Computed values

## PtCo₅MoTi (Pmm2)
r²SCAN results
Θ_D (elastic): 535.5 K

## ordered RhAl₀.₆₂₅Ga₀.₃₇₅ (R3)
PBEsol results
Θ_D (elastic): 425.4 K